Simulation summary

According to HSE06 hybrid DFT, an O vacancy with added S near the interface of amorphous Al2O3 on amorphous InGaZnO4 (0.6 Å into the amorphous Al2O3 from interface 1) (remark: one site in one model; its depth differs with its charge; this method missed its lab check) has an isotropic hyperfine coupling constant A_iso of the 33S nucleus with the most spin density, charge state +5 of 16.7 MHz.